First-principles data

1. InGaZnO4 (R3m) with Lu on 25% of the In sites (3.1×10²¹ cm⁻³), crystal with Ga and Zn in separate layers, periodic array of neutral dopants, at the undoped r2SCAN lattice, site symmetry 3m: r2SCAN (remark: not checked against measurements) ⟨dNN⟩ around Lu 2.208 Å, d_min(Lu–NN) 2.197 Å, maximum Lu–ligand bond length 2.219 Å, shift of Lu away from its nominal lattice site 0.08 Å, average first-nearest-neighbor (1NN) distance at the host site prior to substitution 2.188 Å